DFT results

* bare W(110), reaction Ru(EtCp)2 → C14H17Ru* + H* (by C-H scission; Ru(EtCp)2 = bis(ethylcyclopentadienyl)ruthenium) at a full inhibitor layer of butanethiol (bound by BuSH → C4H9S* + ½ H2; 6.1 per nm²), less one molecule per cell,, 1.48 nm² cell: r2SCAN+rVV10 (remark: an unconfirmed saddle; the reference layer relaxed to a lower form) Bader charge of the reacting W atom at the transition state 0.29 e, Bader charge of the reacting C atom at the transition state -0.22 e, Bader charge of the reacting H atom at the transition state -0.20 e